1. Al(111) [Fm-3m]/ZnGeN2(100) [Pna2_1]: r²SCAN+rVV10 with HSE06 band edges (remark: this method failed a lab check: a barrier's change between two metals on one substrate) electron barrier 1.01 eV, hole barrier 2.26 eV
2. P4/nmm HfSiS(001) on P6322 SrTa4O11(11-22): r²SCAN+rVV10 with HSE06 band edges (remark: this method failed a lab check: a barrier's change between two metals on one substrate) electron barrier 1.13 eV, hole barrier 3.78 eV
3. monolayer WSe2 on Mg(10-10): r²SCAN+rVV10 with HSE06 band edges (remark: this method failed a lab check: a barrier's change between two contacts, against spectra) electron barrier 0.513 eV, hole barrier 1.24 eV
4. TaN deposited on Si(110): r²SCAN with HSE06 band edges (remark: this method failed a lab check: a barrier's change between two nitrides or other such compounds on Si or Ge) electron barrier 0.315 eV, hole barrier 0.803 eV
5. PrCd(100) [Pm-3m]/ZnSnAs2(100) [I-42d]: r²SCAN+rVV10 with HSE06 band edges (remark: this method failed a lab check: a barrier's change between two metals on one substrate; 4f levels left out) electron barrier 0.0895 eV, hole barrier 0.554 eV
6. I41/amd Sn(110) on Pnnm InS(010): r²SCAN+rVV10 with HSE06 band edges (remark: this method failed a lab check: a barrier's change between two metals on one substrate) electron barrier 0.977 eV, hole barrier 0.911 eV
7. Pm-3m RuAl(100) on C2/c ZnSiO3(010): r²SCAN+rVV10 with HSE06 band edges (remark: this method failed a lab check: a barrier's change between two metals on one substrate) electron barrier 2.15 eV, hole barrier 3.40 eV
8. Mg(0001) [P6_3/mmc]/LaYO3(100) [Pnma]: r²SCAN+rVV10 with HSE06 band edges (remark: this method failed a lab check: a barrier's change between two metals on one substrate) electron barrier 1.93 eV, hole barrier 4.43 eV
9. Re(10-11) [P6_3/mmc]/CdP2(100) [Pna2_1]: r²SCAN+rVV10 with HSE06 band edges (remark: this method failed a lab check: a barrier's change between two metals on one substrate) electron barrier 1.21 eV, hole barrier 0.910 eV
10. Mo5Si3(110) [I4/mcm]/BN(0001) [P6_3/mmc]: r²SCAN+rVV10 with HSE06 band edges (remark: this method failed a lab check: a barrier's change between two metals on one substrate) electron barrier 2.77 eV, hole barrier 2.75 eV
11. HfGe2 deposited on AlAs(110): r²SCAN with HSE06 band edges (remark: this method failed a lab check: a barrier's change between two contacts on one III–V crystal; this method failed a lab check: a barrier's change between two nitrides or other such compounds on Si or Ge) electron barrier 0.865 eV, hole barrier 1.13 eV
12. Ni(001) in contact with Sr-terminated orthorhombic perovskite-type SrHfO3(101): r²SCAN+rVV10 with HSE06 band edges electron barrier 2.58 eV
13. NiAl(110) [Pm-3m]/AgAlTe2(110) [I-42d], lattice match 2: r²SCAN+rVV10 with HSE06 band edges (remark: this method failed a lab check: a barrier's change between two metals on one substrate) electron barrier 0.912 eV, hole barrier 1.05 eV
14. Pd(001) in contact with B-type pentoxide-type Nb2O5(111): r²SCAN+rVV10 with HSE06 band edges electron barrier 0.965 eV
15. Sn deposited on BP(110): r²SCAN with HSE06 band edges (remark: this method failed a lab check: a barrier's change between two contacts on one III–V crystal; this method failed a lab check: a barrier's change between two nitrides or other such compounds on Si or Ge) electron barrier 1.50 eV, hole barrier 0.443 eV
16. P63/mmc Sr(0001) on P63/mmc Zr2N2S(0001): r²SCAN+rVV10 with HSE06 band edges (remark: this method failed a lab check: a barrier's change between two metals on one substrate) electron barrier -0.291 eV, hole barrier 1.72 eV
17. Cu(100)/1L-PtTe2 contact: r²SCAN+rVV10 with HSE06 band edges (remark: this method failed a lab check: a barrier's change between two contacts, against spectra) electron barrier 0.847 eV, hole barrier -0.196 eV
18. Fm-3m Rh(111) on C2/c Lu2SiO5(11-1): r²SCAN+rVV10 with HSE06 band edges (remark: this method failed a lab check: a barrier's change between two metals on one substrate) electron barrier 2.92 eV, hole barrier 3.60 eV
19. P63/mmc PdTe(10-10) on P-4m2 AlGaAs2(100) [zincblende (110)]: r²SCAN+rVV10 with HSE06 band edges (remark: this method failed a lab check: a barrier's change between two metals on one substrate) electron barrier 1.21 eV, hole barrier 0.538 eV
20. NbN(100) [Fm-3m]/ErNiSb(100) [F-43m]: r²SCAN+rVV10 with HSE06 band edges (remark: this method failed a lab check: a barrier's change between two metals on one substrate; 4f levels left out) electron barrier 0.0738 eV, hole barrier 0.323 eV
21. Ag(110) [Fm-3m]/Gd2Ti2O7(110) [Fd-3m]: r²SCAN+rVV10 with HSE06 band edges (remark: this method failed a lab check: a barrier's change between two metals on one substrate; 4f levels left out) electron barrier 0.914 eV, hole barrier 3.58 eV
22. Pm-3m HfRu(110) on F-43m AlSb(110): r²SCAN+rVV10 with HSE06 band edges (remark: this method failed a lab check: a barrier's change between two metals on one substrate) electron barrier 0.885 eV, hole barrier 0.669 eV
23. P-6m2 WC(11-20) on Cmcm MgTi2O5(001), fit 2: r²SCAN+rVV10 with HSE06 band edges (remark: this method failed a lab check: a barrier's change between two metals on one substrate) electron barrier 0.879 eV, hole barrier 3.57 eV
24. Zr deposited on Si(100): r²SCAN with HSE06 band edges electron barrier -0.0223 eV, hole barrier 1.14 eV [measured: Zr on Si: Schottky barrier for electrons 0.55 eV (n-type Si, contact is silicide formed by reaction of the metal), Schottky barrier for holes 0.55 eV ((111) face, p-type, polycrystalline contact, photoresponse)]
25. P63/mmc Ho(10-10) on P4/nmm BaHfN2(001): r²SCAN+rVV10 with HSE06 band edges (remark: this method failed a lab check: a barrier's change between two metals on one substrate; 4f levels left out) electron barrier 0.0618 eV, hole barrier 2.08 eV
26. Ni2In3(0001) [P-3m1]/ZnS(110) [F-43m]: r²SCAN+rVV10 with HSE06 band edges (remark: this method failed a lab check: a barrier's change between two metals on one substrate) electron barrier 1.64 eV, hole barrier 1.77 eV
27. P63/mmc Zr(10-10) on R-3c AlF3(01-12): r²SCAN+rVV10 with HSE06 band edges (remark: this method failed a lab check: a barrier's change between two metals on one substrate) electron barrier 1.85 eV, hole barrier 8.89 eV
28. P63/mmc Mg(10-10) on Fm-3m SrSe(100): r²SCAN+rVV10 with HSE06 band edges (remark: this method failed a lab check: a barrier's change between two metals on one substrate) electron barrier 0.750 eV, hole barrier 2.19 eV
29. TiN(100) [Fm-3m]/ZrO2(110) [Fm-3m], lattice match 2: r²SCAN+rVV10 with HSE06 band edges (remark: this method failed a lab check: a barrier's change between two metals on one substrate) electron barrier 0.812 eV, hole barrier 4.18 eV [measured: TiN on ZrO2: Schottky barrier for electrons 2 eV (film, in ZrO2/SrO/ZrO2 capacitor stack, approximate, internal photoemission)]
30. RuAl(100) [Pm-3m]/Cu2ZnGeTe4(001) [I-4]: r²SCAN+rVV10 with HSE06 band edges (remark: this method failed a lab check: a barrier's change between two metals on one substrate) electron barrier 0.0978 eV, hole barrier 0.292 eV
31. Rh(111) on HfO2(210) (polar orthorhombic hafnia structure): r²SCAN+rVV10 with HSE06 band edges electron barrier 3.23 eV
32. Al(111) [Fm-3m]/GaF3(10-14) [R-3c], lattice match 2: r²SCAN+rVV10 with HSE06 band edges (remark: this method failed a lab check: a barrier's change between two metals on one substrate) electron barrier 1.84 eV, hole barrier 5.92 eV